Simulation summary

Crystal	Space group	System	Theory	Remark	Result
C2GeSi	P-6m2	at 6 GPa	PBEsol on HSE06 bands + spin-orbit coupling	-	direction-averaged μe at 300 K 128.4 cm² V⁻¹ s⁻¹; μn (⊥ c, T = 300 K) 160.5 cm² V⁻¹ s⁻¹; μn (∥ c, T = 300 K) 64.34 cm² V⁻¹ s⁻¹; directionally averaged hole mobility at 300 K 40.77 cm² V⁻¹ s⁻¹; in-plane (ab) hole mobility at 300 K 46.38 cm² V⁻¹ s⁻¹; mobility of holes in the c direction at 300 K 29.56 cm² V⁻¹ s⁻¹
CuInO3SSr2	P4/nmm	-	PBEsol	-	enthalpy of formation -1.88 eV per atom
AgAlGa2Pr	I-4m2	-	r2SCAN	-	near-Fermi-level density of states (DOS, window half-width ≈ 0.2 eV) 0.940 states/eV per atom; degree of spin polarisation around EF 71.52 %; maximum atom-resolved spin moment 2.208 Bohr magnetons
GePtTi	P63mc	-	r2SCAN	doubtful	direction-averaged Drude plasma frequency 1.738 eV; intraband plasma energy for polarisation parallel to the c axis 1.313 eV